First-principles data

According to LDA, ZnGe2SiTe2 (space group No. 160) has a lowest q = 0 optical phonon frequency ν_opt (minus sign if imaginary) of 39.74 cm-1.
At the PET-OMat-S (machine-learned potential) level, Zr_Ti[0] in ordered Zr0.5Ti0.5N (space group No. 166) (28-atom host supercell, chemical potentials taken from the elemental phases) shows a formation enthalpy of -0.01 eV.
According to PBEsol, O substituting for N in Cs3Y3N2 (space group P-62m) (1 in 6) has a density of electronic states g(E) within roughly 0.4 eV on either side of the Fermi level of 1.061 states/eV per atom.
At the vdW-DF-C09 level, Pb3SiSn4 (space group Cm) shows a volume of 35.9 Å^3/atom.